{"formula": "monoclinic ordered W₀.₂₅Mo₀.₇₅O₃", "sg": "Pm", "case": "+1.5% shear, axes [010] and [100]", "xc": "rev-vdW-DF2", "electron band mass [m0]": 0.89}
{"formula": "Pb2ZrTiO6", "sg": "I4/m", "xc": "DFT-LDA", "remark": "doubtful", "electron band mass [m0]": 0.73}
{"formula": "trigonal ZnS", "sg": "P3m1", "case": "+2.4% (0001) biaxial strain, out-of-plane dimension fixed", "xc": "DFT (PBE)", "electron band mass [m0]": 0.16, "experiment": "unstrained ZnS (phase not stated): electron mass = 0.28 m_e (at Γ)"}
{"formula": "half-Heusler TaFeSb", "sg": "F-43m", "xc": "r2SCAN meta-GGA", "electron band mass [m0]": 0.35}
{"formula": "InAlO3", "sg": "R-3c", "case": "on the lattice of YAlO3", "xc": "DFT (PBEsol)", "electron band mass [m0]": 0.26}
{"formula": "trigonal SnHgZnTe₃", "sg": "P3m1", "xc": "PBE+D3", "electron band mass [m0]": 0.12}
{"formula": "monoclinic ordered Sn₀.₂₅Si₀.₇₅O₂", "sg": "C2", "xc": "DFT (PBE)", "electron band mass [m0]": 0.79}
{"formula": "monoclinic MgCdZn₂Si₂O₈", "sg": "C2", "case": "biaxially strained by -1.5% in the (010) plane", "xc": "SCAN", "electron band mass [m0]": 0.36}
{"formula": "trigonal La₅AlO₉", "sg": "P3m1", "xc": "DFT (PBE)", "electron band mass [m0]": 0.89}
{"formula": "rhombohedral MgCaO₂", "sg": "R-3m", "case": "biaxially strained by +2% in the (11-20) plane", "xc": "DFT (PBE)", "electron band mass [m0]": 0.35}
{"formula": "rhombohedral ScInBi₂O₆", "sg": "R3", "case": "+4.5% shear, axes [0001] and [11-20]", "xc": "DFT (PBE)", "remark": "doubtful", "electron band mass [m0]": 0.81}
{"formula": "InGaSeTe", "case": "sheet, -1.2% biaxial strain in its plane", "xc": "DFT (PBEsol)", "electron band mass [m0]": 0.14}